DFT results

Task: estimate the DFT-PBEsol result for Na2CdSiSe2Te2 (C2) (on the lattice of Ag2CdSiSe2Te2).
Answer: calculated energy band gap 1.07 eV

Q: What does HISS give for Sr2Mn2OTe2F2 (I4/mmm) (on the lattice of Sr2Mn2OSe2F2)?
A: The calculated energy band gap is 2.72 eV.